Sn₂NbTi (P1, #1) by r²SCAN → formation energy per atom -0.25 eV/atom
MnLi₄O₃ (P6₃/mmc, #194) by r²SCAN+U → stabilization energy of the most stable spin configuration found, collinear or not, relative to the trial's own configuration 9.8 meV per magnetic atom, noncollinear stabilization energy with the crystal structure held fixed 12.5 meV per magnetic atom, ∠(Si, Sj) for the closest spins that are neither parallel nor antiparallel 120 °, energy lowering from the most stable collinear to a non-collinear spin structure 9.8 meV per magnetic atom, energy lowering from the most stable planar or collinear to a non-coplanar spin structure 0.0 meV per magnetic atom, EFM − E_min (minimum over collinear and non-collinear orders) 133 meV per magnetic atom
(11-1)-oriented Tm₄B₃C₄ surface (P-1, #2) by r²SCAN → surface formation energy 1.29 J/m²
FeTcTh₂ (Amm2, #38) by r²SCAN → maximum local magnetic moment 2.48 μ_B, magnetisation μ0M 0.00 T, modulus of the electron spin polarization P(EF) 0.00 %, E(lowest non-FM order) − E(FM) -31 meV per magnetic atom